Crystal & Symmetry & Case & Theory & Volume of the crystal at the calculated melting point, by ab initio dynamics [Å³ per atom] \\
\hline
tetragonal LaRuSi3 (lanthanum ruthenium silicide) & I4mm, no. 107 & - & ab initio molecular dynamics (r²SCAN, at a learned potential's melting point) & 19.13 \\
trigonal intermetallic MgAu2In2 & P-3m1, no. 164 & temperature: melting, phases: both & ab initio molecular dynamics (r²SCAN, at a learned potential's melting point) & 22.03 \\